Simulation summary

HfZrO4 (Pc), Al on Hf's site next to interstitial H, polar orthorhombic phase, Hf and Zr in alternate (001) planes, charge -1, spin 1/2, about C1 symmetry, nucleus: Zr with 7 O at 2.04 to 2.31 Å, 3.55 Å from the atom with the most spin; HSE06 (remark: hardly checked against measurements for such a metal; this charge is never the stable one; much of the isotropic part may be the PAW potential's error; the isotropic part is numerically unsure by about 3 MHz; the orbital term is left out, and may be large; the isotropic part lacks core polarization); a_iso(⁹¹Zr) -7.58 MHz
m-ZrO₂, Sc_Zr, charge +1, spin 1, about C1 symmetry, nucleus: Zr with 7 O at 2.06 to 2.25 Å, 2.19 Å from the atom with the most spin; r2SCAN on HSE06 geometries (remark: a lower, rearranged state exists; the isotropic part is numerically unsure by about 3 MHz; the isotropic part lacks core polarization; in a test radical the isotropic part was over 25% off the all-electron value); a_iso(⁹¹Zr) 4.98 MHz